Calculated properties

IrCu6 (space group R-3m) by SCAN → average DOS within approximately ±0.2 eV of the Fermi level 0.400 states/eV per atom
Co4Ga2MgNb (space group P4/mmm, tetragonal) by r2SCAN → average volume per atom 12.5 Å3/atom
La2NiPdSb2 (space group P-6m2, hexagonal) by PBEsol → wavenumber of the lowest-lying optical phonon at the Brillouin zone centre (negative if imaginary) -49.62 1/cm
BrCoTe (space group P21/m, monoclinic) by rev-vdW-DF2 (remark: without LO-TO splitting) → highest-frequency Γ mode without LO–TO splitting 264 1/cm
In2La2OSc2 (space group I4/mmm, tetragonal) by PBEsol (remark: doubtful: the average over energy may be far from the value at the Fermi level itself, and can even change the other way) → average DOS within approximately ±0.2 eV of the Fermi level 0.673 states/eV per atom
AgCuIn2Te4 (space group I-42m) by HSE06 → energy at which optical absorption first reaches 10 per micrometre 1.760 eV, reflectivity at 589 nm 33.06 %, refractive index at 589 nm 3.395, extinction coefficient at 589 nm 0.985, refractive index at 193 nm 1.711, extinction coefficient at 193 nm 2.070
AgMgPd2 (space group Fm-3m, cubic) by HSE06 (remark: doubtful) → mean Fermi velocity ⟨v_F⟩ 11.17 10⁵ m/s
Cd3Se2Sn2Te3 (space group C2/m, monoclinic) by LDA → formation energy per atom -0.35 eV/atom
Cl4MnSr (space group P2/m, monoclinic), lattice parameters set to CaMnCl4 values by MGGAC → magnetic moment per atom 0.83 μ_B/atom
Rn (space group Fm-3m) by LDA → calculated band-gap energy 4.68 eV
CoGe2V5 (space group P-4m2, tetragonal) by LDA → calculated band-gap energy 0.00 eV
OP2S2 (space group C2/m, monoclinic) by HSE06+D3 → calculated minimum direct band gap 2.159 eV